First-principles data

transition-state theory on r2SCAN+rVV10 gives the reaction C8H20NSi* → CH2* + C7H18NSi* at a full inhibitor layer of (tert-butyl)(dimethylamino)dimethylsilane (bound by SiMe2(tBu)(NMe2) → SiC8H20N* + ½ H2; 1.9 per nm²) on bare Ru(0001) (1.57 nm² cell) (remark: this method missed its lab check on layers' densities and losses; faster ways of decomposing weren't searched; other bonds change too; the product can fall back, so it assumes a further step that takes 1 s; the products may lie far above their lowest places; with estimated vibrations) a log10 of the net rate per site in s⁻¹ at 150 °C, for this reaction in the absence of competing ones of -2.6, a log10 of the net rate per site in s⁻¹ at 250 °C, for this reaction in the absence of competing ones of -2.2, a log10 of the net rate per site in s⁻¹ at 350 °C, for this reaction in the absence of competing ones of -1.9 and a log10 of the net rate per site in s⁻¹ at 450 °C, for this reaction in the absence of competing ones of -1.7.